Q: What does G0W0@ωB97X-D3(BJ)//ωB97X-D3(BJ) give for gaseous ReO2Br (name: bromodioxorhenium) (remark: not checked against measurements)?
A: The vertical ionization energy from occupied level 1 (counted from the HOMO, degenerate levels as one) is 9.5 eV, the vertical ionization energy from occupied level 2 (counted from the HOMO, degenerate levels as one) is 12.2 eV, the vertical ionization energy from occupied level 3 (counted from the HOMO, degenerate levels as one) is 12.3 eV, the vertical ionization energy from occupied level 4 (counted from the HOMO, degenerate levels as one) is 12.5 eV, the vertical ionization energy from occupied level 5 (counted from the HOMO, degenerate levels as one) is 12.9 eV and the vertical ionization energy from occupied level 6 (counted from the HOMO, degenerate levels as one) is 13.8 eV.

Task: estimate the LAK with a full core hole on r2SCAN geometries result for an O atom (neighbours Ga at 1.85 Å (which has 4 O), Ga at 1.94 Å (5 O), Ga at 2.05 Å (5 O); 2.5 Å from the defect) at an O vacancy (charge +2; the missing O was bonded to 3 Ga; nearest metals Ga at 2.2 Å, Ga at 2.5 Å, Ga at 2.5 Å, Ga at 3.0 Å and Ga at 3.6 Å) in amorphous-phase Ga₂O₃ (smeared by 1 eV, energy axis anchored to the peak position measured for ZnO) (remark: not checked against measurements; a learned potential made the glass).
Answer: oxygen K-edge photoabsorption cross section at peak 1 of 3 0.99 Mb, O K-edge XAS intensity at the top of peak 2 of 3 (as a cross section) 0.70 Mb and O K-edge XANES peak cross-section (peak 3 of 3) 0.66 Mb

Q: What does r2SCAN ΔSCF on HSE06 geometries give for a Zn atom (bonded to 1 N at 1.93 Å and 3 O at 1.95 to 2.17 Å; bonded to the added N; 2.9 Å into the amorphous InGaZn4O7 from the interface) at an O vacancy with added N (charge 0; spin moment 1 μB; 2.2 Å into the amorphous InGaZn4O7 from the interface) in a stack of amorphous Al2O3 on amorphous InGaZn4O7 (remark: atoms' shifts narrowly missed their lab check; one small model of the interface; the mean of any spin-split line)?
A: The zinc 2p binding energy minus its average over the interior of the amorphous InGaZn₄O₇ lacking the defect is 0.11 eV.

Task: estimate the harmonic transition-state theory on RPBE//rev-vdW-DF2 result for the cleavage of HCN* into CN* and H* on the Al/Cu-terminated (101) surface of θ-phase CuAl₂ (remark: a much lower path may exist).
Answer: log10(k_f/s⁻¹) at 200 °C 4.3, log10(k_f/s⁻¹) at 300 °C 6.1, log10(k_f/s⁻¹) at 400 °C 7.4, log10 of the site-normalized backward rate constant in s⁻¹ at unit coverages, 300 °C 4.9 and reactive sticking coefficient at 300 °C (log10) -5.8

Q: What does PBEsol on HSE06 geometries give for S on C's site next to interstitial F in 4H-SiC in P63mc (4H polytype, charge 0, spin 1/2, on the hexagonal site of C, about Cs symmetry) (remark: probably depends on the cell's size; a mean over unlike nuclei or directions)?
A: The total spin-up minus spin-down population of the C atoms is 0.28 electrons, the total spin-up minus spin-down population of the F atoms is 0.00 electrons, the total spin-up minus spin-down population of the S atoms is 0.03 electrons and the total spin-up minus spin-down population of the Si atoms is 0.69 electrons.

Q: What does RPBE ΔSCF on r2SCAN+rVV10 geometries give for a C atom (bonded to 3 F and C) of intact adsorbed CF3COOH on adsorbate-free cubic-phase TaN(100) with structural distortion (coverage 0.65 × 10¹⁴ cm⁻²) (remark: its lab check passed, but had no case like this; the thin slab distorts; the surface is metastable, as it has a lower form; the slab is probably too thin, so it may be 0.4 eV off)?
A: The E_B(C 1s) (E_F = 0, calibrated to one experimental line) is 291.68 eV.

Task: estimate the r2SCAN meta-GGA result for the Ba–S complex (BaHf–SO) in monoclinic hafnium oxide in P2₁/c (charge state +4, 3-fold coordinated O site, C1 symmetry).
Answer: mean separation of the defect's sulfur atom from 3 neighbouring oxygen atoms 1.551 Å and net spin magnetic moment 0 μ_B

Task: estimate the DFT (PBEsol) result for (Y, Sb) co-doped TiO₂ in the α-PbO₂ structure (1 Y and 1 Sb on Ti sites per 16 f.u.) (energetically preferred among sampled configurations, mechanically free) (remark: the same calculation in r2SCAN+rVV10 missed its lab check; the rutile cell can't hold a distortion that may lower it; these methods wrongly put other TiO2 phases below rutile; the α-PbO2-type cell's phonons weren't tested).
Answer: relative phase energy E − E(rutile) -42.0 meV per formula unit

Task: estimate the HSE06 hybrid DFT result for the O–Si complex (ON–SiB) in hexagonal boron nitride (at the measured lattice, charge +1, spin 1/2, about Cs symmetry, nucleus: B with 2 N at 1.40 to 1.43 Å and 1 O at 1.47 Å, 2.68 Å from the atom with the most spin, mean of 2 alike) (remark: in a test radical the isotropic part was over 25% off the all-electron value).
Answer: boron-11 hyperfine tensor eigenvalue closest to zero 0.27 MHz, ¹¹B principal hyperfine component A_2 (intermediate in magnitude) -1.70 MHz, principal ¹¹B hyperfine coupling constant with the largest absolute value -2.72 MHz and part of the ¹¹B hyperfine constant a_iso due to core-electron spin polarization -0.13 MHz

Q: What does r2SCAN meta-GGA give for vanadium nitride in Fm3̄m ((001)[110] shear loading, all other σ_ij = 0) (remark: in r2SCAN the structure is unstable, or nearly so, even before it's strained; run without spin, though a magnetic state lies lower at the highest stress)?
A: The stored elastic energy under 40.2% shear deformation is 448.5 meV per atom and the stored elastic energy under 42% shear deformation is 483.4 meV per atom.

Task: estimate the PBEsol on rescaled r2SCAN geometries result for a free-standing 1.82 nm thick (111) film of Nb in Im-3m (19 atomic layers) (remark: functionals differ widely on its moments).
Answer: maximum magnetic moment per atomic site 0.00 μ_B

Task: estimate the r2SCAN+rVV10//rev-vdW-DF2 result for the reaction of WBr₅ vapor with 5 equiv of SiH(CH₃)₃ gas yielding solid tungsten, 5 equiv of SiBr(CH₃)₃ gas and 5/2 equiv of H₂ gas (remark: this method missed its lab check, putting depositions too far uphill).
Answer: reaction energy (electronic) -4.26 eV, Δ_rG at 200 °C, p_i = 1 bar for every gas -4.94 eV, Δ_rG at 300 °C, p_i = 1 bar for every gas -5.07 eV and Δ_rG at 400 °C, p_i = 1 bar for every gas -5.20 eV